DFT results

[DFT-r2SCAN] Cu2Y2Sr3O5Se2 (I4/mmm, tetragonal), on the lattice of Sr3Sc2Cu2O5Se2: mean distance to the nearest neighbour = 2.322 Å, mean distance from the Y site to its 5 nearest neighbours = 2.101 Å
[DFT-r2SCAN] AlGaWO6 (P-31c): volume = 9.9 Å³ per atom